DFT results

At the r²SCAN level, BeTe (F-43m) (in tension along [110], other stresses relaxed) shows a distance between the Be-Te neighbours that the load stretches most (at 0% tensile strain) of 2.452 Å, a distance between the Be-Te neighbours that the load stretches most (at 1% tensile strain) of 2.462 Å, a distance between the Be-Te neighbours that the load stretches most (at 2.5% tensile strain) of 2.477 Å, a distance between the Be-Te neighbours that the load stretches most (at 5% tensile strain) of 2.503 Å, a distance between the Be-Te neighbours that the load stretches most (at 7.5% tensile strain) of 2.532 Å and a distance between the Be-Te neighbours that the load stretches most (at 10% tensile strain) of 2.562 Å.